| Compound | Case | Theory | Remark | Result |
|---|---|---|---|---|
| reaction Mo(N(CH3)2)2* + O* → Mo(CH3NCH2)(N(CH3)2)* + OH* on Mo(110) | - | rev-vdW-DF2 | this method puts whole depositions too far uphill | ΔrE for separately adsorbed species 0.35 eV |
| clean ruthenium (0001) surface | reaction [C2H3O2]* + MoO2Cl2 → Cl* + [C2H3O2]MoO2Cl* at a full inhibitor layer of acetic acid (bound by AcOH → C2H3O2* + ½ H2; 7.6 per nm²), less one molecule per cell,, slab cell with a surface area of 1.57 nm² | r2SCAN+rVV10 | not checked against measurements | E(adsorbed products) − E(separated reactants) -0.98 eV |
| amorphous SiO2 with 4.1 OH per nm² | reaction SiMe3(NHSiMe3) → hmds* + H* (by N-H scission, opening one of the surface's Si-O bonds; SiMe3(NHSiMe3) = hexamethyldisilazane), 1.45 nm² cell | HSE06-D3(BJ)//r2SCAN+rVV10 | not checked against measurements; one patch of a glass that a learned potential made; the slab has a lower form | E(adsorbed products) − E(separated reactants) -0.69 eV |
| the reaction OH* → H* + O* on Rh(111) precovered with 9.9 O per nm² | 1.01 nm² cell | r2SCAN+rVV10//rev-vdW-DF2 | not checked against measurements; the layer rearranges into a higher form than its reference, and a lower one may exist; the search may have missed a lower arrangement of the layer; the products may have a lower form, or attract; the slab's lower magnetic state isn't used | ΔrE for separately adsorbed species 0.71 eV |